First-principles data

Within r2SCAN, ScZr3Co2 in No. 67 is found to have a density of 6.49 g/cm^3, a decomposition energy (negative if stable) of 87 meV atom⁻¹, an E_coh per atom of 5.24 eV atom⁻¹ and an electronic DOS g(EF) of 0.89 per eV per atom.
Within r2SCAN, SrMnAs in No. 194 is found to have a density of 4.80 g/cm^3, a decomposition energy (negative if stable) of 259 meV atom⁻¹, an E_coh per atom of 3.36 eV atom⁻¹ and an electronic DOS g(EF) of 0.14 per eV per atom.
Within r2SCAN, Rh2Si in Pnma is found to have a density of 9.86 g/cm^3, a decomposition energy (negative if stable) of -33 meV atom⁻¹, an E_coh per atom of 5.93 eV atom⁻¹ and an electronic DOS g(EF) of 0.75 per eV per atom. When it is measured, the density is 9.9 g/cm³ (α-Co2Si type).
SnMo2F8 in No. 8 was studied in r2SCAN+U, where its density equals 3.83 g/cm^3 and its decomposition energy (negative if stable) equals 23 meV atom⁻¹.
OsO2 in No. 31 was studied in r2SCAN, where its density equals 11.75 g/cm^3, its E_coh per atom equals 5.56 eV atom⁻¹ and its electronic DOS g(EF) equals 0.248 per eV per atom. In the lab, OsO2 (P42/mnm) shows a cohesive energy of 5.47 eV per atom (heats of formation). In the lab, OsO2 (tetragonal, P42/mnm) shows a density of 11.37 g/cm³ (294 K).
CsCuI2 in No. 15 was studied in r2SCAN+rVV10, where its density equals 4.86 g/cm^3, its decomposition energy (negative if stable) equals 26 meV atom⁻¹ and its E_coh per atom equals 2.93 eV atom⁻¹.
InI in No. 63 was studied in r2SCAN+rVV10, where its density equals 5.58 g/cm^3, its decomposition energy (negative if stable) equals -50 meV atom⁻¹ and its E_coh per atom equals 2.57 eV atom⁻¹. As measured, it has a density of 5.32 g/cm³ (orthorhombic, 298 K) and a cohesive energy of 2.35 eV per atom.
PtIn4 in No. 141 was studied in PBE, where its density equals 8.56 g/cm^3, its decomposition energy (negative if stable) equals 48 meV atom⁻¹, its E_coh per atom equals 3.19 eV atom⁻¹ and its electronic DOS g(EF) equals 0.44 per eV per atom.
KAgF4 in No. 123 was studied in PBE, where its density equals 3.05 g/cm^3, its decomposition energy (negative if stable) equals 59 meV atom⁻¹ and its E_coh per atom equals 3.05 eV atom⁻¹. Experiment gives KAgF4 (KBrF4 type, I4/mcm) a density of 3.81 g/cm³ (powder, X-ray density).
Within r2SCAN+rVV10, NaAs2F7 in No. 58 is found to have a density of 3.50 g/cm^3, a decomposition energy (negative if stable) of 24 meV atom⁻¹ and an E_coh per atom of 3.77 eV atom⁻¹.
Within r2SCAN, HfNbB3 in Cmcm is found to have a density of 9.62 g/cm^3, a decomposition energy (negative if stable) of 13 meV atom⁻¹, an E_coh per atom of 7.24 eV atom⁻¹ and an electronic DOS g(EF) of 0.14 per eV per atom.
Within r2SCAN, Sc7U2S10 in No. 6 is found to have a density of 5.01 g/cm^3, a decomposition energy (negative if stable) of 25 meV atom⁻¹, an E_coh per atom of 5.69 eV atom⁻¹ and an electronic DOS g(EF) of 0.54 per eV per atom.
BaLaFe2O6 in No. 123 was studied in r2SCAN+U, where its density equals 6.59 g/cm^3, its decomposition energy (negative if stable) equals 4 meV atom⁻¹ and its electronic DOS g(EF) equals 0.10 per eV per atom.
Na2TeI6 in No. 12 was studied in r2SCAN+rVV10, where its density equals 4.46 g/cm^3 and its E_coh per atom equals 2.23 eV atom⁻¹.
Within r2SCAN+rVV10, BiCuSBr2 in No. 63 (nonmagnetic calculation) is found to have a density of 6.58 g/cm^3 and an E_coh per atom of 3.07 eV atom⁻¹.
CsMnHfAsS2 in Cmcm was studied in r2SCAN+rVV10, where its density equals 5.49 g/cm^3, its decomposition energy (negative if stable) equals 45 meV atom⁻¹ and its E_coh per atom equals 4.67 eV atom⁻¹.
PbSiF6 in No. 225 was studied in r2SCAN, where its density equals 4.06 g/cm^3 and its E_coh per atom equals 4.70 eV atom⁻¹.
Within r2SCAN+U, CrAsO4 in No. 113 is found to have a density of 5.54 g/cm^3 and a decomposition energy (negative if stable) of 18 meV atom⁻¹.
TlAgS in Cmcm was studied in r2SCAN+rVV10, where its density equals 7.60 g/cm^3, its decomposition energy (negative if stable) equals 51 meV atom⁻¹ and its E_coh per atom equals 3.10 eV atom⁻¹.
Within r2SCAN, Na3CaBiO5 in No. 2 is found to have a density of 5.00 g/cm^3, a decomposition energy (negative if stable) of 3 meV atom⁻¹ and an E_coh per atom of 4.06 eV atom⁻¹.
TiTa4C5 in I4/m was studied in r2SCAN+rVV10, where its density equals 12.71 g/cm^3, its decomposition energy (negative if stable) equals -19 meV atom⁻¹, its E_coh per atom equals 8.50 eV atom⁻¹ and its electronic DOS g(EF) equals 0.29 per eV per atom.
Cs2PdI2Cl4 in No. 139 was studied in r2SCAN+rVV10, where its density equals 4.43 g/cm^3, its decomposition energy (negative if stable) equals -26 meV atom⁻¹ and its E_coh per atom equals 2.94 eV atom⁻¹.
Within r2SCAN+rVV10, CsScI3 in No. 194 is found to have a density of 4.72 g/cm^3 and an electronic DOS g(EF) of 0.41 per eV per atom.
Within r2SCAN, LuPdAl2 in No. 63 is found to have a density of 7.67 g/cm^3, a decomposition energy (negative if stable) of -22 meV atom⁻¹, an E_coh per atom of 4.73 eV atom⁻¹ and an electronic DOS g(EF) of 0.38 per eV per atom.